Simulation summary

HSE06 on r2SCAN geometries run on InGaZnO4 (amorphous, low density, 5.53 g/cm³), Ga atom (bonded to 4 O; 3.74 Å from the defect) at an O vacancy (charge +2; the missing O was bonded to 1 Ga and 2 Zn; nearest metals Zn at 2.2 Å, Ga at 2.3 Å, Zn at 2.5 Å, Zn at 3.1 Å and Ga at 3.7 Å) (remark: such values missed their lab check; a learned potential made the glass) finished: quadrupole coupling C_Q of ⁷¹Ga = 10.9 MHz
HSE06 on r2SCAN geometries run on amorphous form of Ga2O3, Ga atom (bonded to 4 O; to 5 O without the defect; 2.78 Å from the defect) at interstitial H (charge -1; as a hydroxyl; nearest metals Ga at 2.6 Å, Ga at 2.6 Å, Ga at 2.8 Å, Ga at 2.9 Å and Ga at 3.1 Å) (remark: such values missed their lab check; a learned potential made the glass; metals trap two of the electrons, and in HSE06 such forms are almost never as stable as charge +1; includes a lasting rearrangement of the glass) finished: quadrupole coupling C_Q of ⁷¹Ga = 26.2 MHz
DFT-r2SCAN run on a-GaZnO (Ga:Zn = 5:1), Ga atom (bonded to 5 O; 3.96 Å from the defect) at an O vacancy holding one H (charge +1; as H on metal; the missing O was bonded to 2 Ga and 1 Zn; nearest metals Ga at 1.9 Å, Ga at 2.0 Å, Ga at 3.2 Å, Ga at 3.3 Å and Zn at 3.5 Å) (remark: such values missed their lab check; a learned potential made the glass) finished: quadrupole coupling C_Q of ⁷¹Ga = -10.7 MHz, field-gradient asymmetry η = 0.37
DFT-r2SCAN run on amorphous In-Ga-Zn oxide (In:Ga:Zn = 1:3:2), Ga atom (bonded to 4 O; 3.53 Å from the defect) at interstitial H (charge -1; as H on metal; nearest metals Ga at 1.5 Å, Zn at 2.6 Å, Ga at 3.0 Å, Ga at 3.0 Å and Ga at 3.1 Å) (remark: such values missed their lab check; a learned potential made the glass; usually not the lowest form at this charge) finished: quadrupole coupling C_Q of ⁷¹Ga = -10.9 MHz, field-gradient asymmetry η = 0.54